According to r²SCAN, the P_Si-O_i associate in β-silicon nitride (space group P63/m) (net spin moment: 0 μB for charge +1, 1 μB for charge 0, metastable defect configuration for charge +1) (remark: it has rearranged away from the named sites; the pair isn't bound at some charges; one charge would lose its carrier to a band; such values missed their lab check) has a Franck–Condon relaxation energy in charge state 0 after a vertical transition from charge state +1 of 3.83 eV.
At the r2SCAN ΔSCF on HSE06 geometries level, an O atom (bonded to 1 Si at 1.63 Å and 1 Hf at 1.96 Å with an angle of 128°; 4.2 Å from the defect's centre; 2.0 Å into the amorphous SiO2 from the SiO2/HfO2 interface nearest the channel's upper face) at a Si dangling bond (backed by two Si and one Ge) with added Cl (charge 0; 0.5 Å into the amorphous SiO2 from the Si0.75Ge0.25/SiO2 interface at the channel's upper face) in a stack of HfO2/SiO2 on Si0.75Ge0.25(001) strained to Si (remark: atoms' shifts narrowly missed their lab check; one small model of the interface; the alloy is an ordered stand-in; a final state kept from drawing electrons into an empty level) shows a ΔBE of O 1s (reference: mean line inside the a-SiO2 on top of the channel, defect absent) of -0.79 eV.
At the harmonic transition-state theory on optB88-vdW//rev-vdW-DF2 level, the reaction MoH2Cp2* → MoHCp2* + H* on Mo(321) precovered with 10.8 H per nm² (surface cell area 1.67 nm²) (remark: the same calculation in rev-vdW-DF2 missed its lab check on clean surfaces' barriers; may be too fast, as any rise to the separated fragments isn't counted) shows a log10 of the reactive sticking probability at 300 °C, assuming no blocking by the layer of 0.0.
At the DD-r2SCAN level, P_i in indium phosphide (spin magnetic moments of 1 and 0 μB in charge states 0 and -1, respectively) (remark: such values missed their lab check) shows a vertical optical transition energy for electron ionization at q = -1 of 0.47 eV and a vertical transition energy for radiative hole capture, initial charge state -1 of 1.01 eV.
At the RPBE on r2SCAN+rVV10 geometries level, the short-circuited Pd(110)/Pca2_1-Hf0.5Zr0.5O2(001)/Pd(110) heterostructure (8 cation layers thick, ordered alloy, fcc Pd strained to match the film, abrupt interfaces, single domain, polarization relative to cubic fluorite) (remark: not checked against measurements; an electrode reconstructed) shows an out-of-plane electric field in the film (negative when opposite to the polarization) of 2.8 MV/cm.
At the r²SCAN level, an O atom (bonded to 1 In and 4 Zn; 3.97 Å from the defect) at interstitial H (charge +1; as a hydroxyl; nearest metals Zn at 2.2 Å, Zn at 2.4 Å, Zn at 2.5 Å, Zn at 2.6 Å and Zn at 3.0 Å) in amorphous In-Zn oxide (In:Zn = 1:5) (remark: not checked against measurements; a learned potential made the glass; includes a lasting rearrangement of the glass; without the cell's charged background, about 0.2 eV higher per unit of positive charge; with the core hole its sign may differ) shows an initial-state oxygen 1s core-electron binding energy minus its mean value in the film without defects of -0.64 eV and an initial-state O 1s core-level shift (CLS) from the same atom's binding energy in the pristine structure of 0.04 eV.
At the r²SCAN level, P_i in aluminum (space group Fm-3m) (lowest-energy site, P coordinated by 6 Al, host Al pushed off lattice sites) shows a net Bader charge of phosphorus of -2.75 e and a V_Bader(P) of 25.5 Å3.
According to rev-vdW-DF2, the surface reaction Si3H8(ads) → SiH3SiHSiH3(ads) + H(ads) on Ni/Si-terminated NiSi(111) initially covered with PF3 at 2.6 per nm² (surface cell area 1.16 nm²) (remark: this method missed its lab check on clean surfaces' barriers) has an ETS − E(separately adsorbed products) of 1.52 eV.